Cd2ZnSTe2 (space group Imm2) by GGA-PBEsol → lowest optical phonon at the zone centre (negative if imaginary) 32.67 cm⁻¹, mean lattice thermal conductivity at 300 K 3.471 W/(m K), mean lattice thermal conductivity at 300 K with a single isotope of each element 3.526 W/(m K)
Ti3N (space group Cmmm) by MACE-MPA-0 (machine-learned potential) → lowest optical phonon at the zone centre (negative if imaginary) 124.8 cm⁻¹
FrNa2TaO4 (space group I-42m) by PET-MAD-S 1.6 (machine-learned potential) → lowest optical phonon at the zone centre (negative if imaginary) 50.03 cm⁻¹
WGe2 (space group P6222) by r²SCAN → lowest optical phonon at the zone centre (negative if imaginary) 112.3 cm⁻¹
Rb2CdF2Br2 (space group I4/mmm), at the lattice parameters of Rb2CdF2Cl2 by GGA-PBEsol → lowest optical phonon at the zone centre (negative if imaginary) 45.50 cm⁻¹, mean electronic relative permittivity 3.079, long-wavelength refractive index (mean over directions) 1.755, birefringence (extraordinary less ordinary index) 0.099
MgCN2 (space group I-42d) by r²SCAN → lowest optical phonon at the zone centre (negative if imaginary) 83.34 cm⁻¹
Ta2AuMg (space group P4/mmm) by HSE06 → lowest optical phonon at the zone centre (negative if imaginary) 91.15 cm⁻¹
ScPtCoIn (space group F-43m) by PET-OMat-S (machine-learned potential) → lowest optical phonon at the zone centre (negative if imaginary) 120.8 cm⁻¹
Sr2AlO4 (space group I4/mmm) by HSE06 → lowest optical phonon at the zone centre (negative if imaginary) 124.8 cm⁻¹
BaZnO2 (space group P3121), uniaxially strained by -3% along [1-100], zero transverse strain by r²SCAN → lowest optical phonon at the zone centre (negative if imaginary) 78.15 cm⁻¹
ZrMo2Te6 (space group P-31m) by r2SCAN+rVV10 → lowest optical phonon at the zone centre (negative if imaginary) -46.61 cm⁻¹
Cd3Se2Te (space group Imm2) by GGA-PBEsol → lowest optical phonon at the zone centre (negative if imaginary) 36.69 cm⁻¹, mean lattice thermal conductivity at 300 K 4.892 W/(m K), mean lattice thermal conductivity at 300 K with a single isotope of each element 4.954 W/(m K)